Simulation summary

Within DFT (r2SCAN), H interstitial at the perfect screw (0°) dislocation in GaAs (space group F$\bar{4}$3m, cubic) (Burgers vector 1/2⟨110⟩, line along ⟨110⟩, core structure: glide set, reconstructed with a double period, one defect per 16.0 Å of line) is found to have a d$_{NN}$(H) at the dislocation core, q = +1 of 1.78 angstrom, a Loewdin partial charge of the hydrogen atom at the dislocation core, for overall defect charge +1 of -0.11 e, a separation between the most favourable binding site and the centre of the dislocation core in charge state +1 of 0.9 angstrom and an excess Voronoi cell volume in the defect-free core at its preferred segregation site (charge state +1) of 3.7 %.
H substituting for N at a mixed (a+c) threading dislocation in AlN (space group P6$_3$mc, hexagonal) (1/3⟨11-23⟩(1$\bar{1}$00) slip system, dislocation line along [0001], lowest-energy core configuration found, 1 defect per 10.0 Å of dislocation length) was studied in DFT (r2SCAN), where its d$_{NN}$(H) at the dislocation core, q = +2 equals 1.70 angstrom, its Loewdin partial charge of the hydrogen atom at the dislocation core, for overall defect charge +2 equals -0.20 e, its separation between the most favourable binding site and the centre of the dislocation core in charge state +2 equals 4.5 angstrom and its excess Voronoi cell volume in the defect-free core at its preferred segregation site (charge state +2) equals 3.4 %.